compound  symmetry  system  functional  remark  energy of formation [eV per atom]
monoclinic SnPtS2Se2  Pm, monoclinic  -  SevenNet-l3i5+D3(BJ) (machine-learned potential)  -  -0.43
orthorhombic Ti4Cr4CN7  Amm2, orthorhombic  -  MACE-MPA-0 (machine-learned potential)  -  -1.00
SrHfSe6  -  2D slab  PET-OMAD-S (machine-learned potential)  -  -0.92
tetragonal Sr2RuSnO6  P4/mbm, tetragonal  -  DFT (PBE)  doubtful  -2.12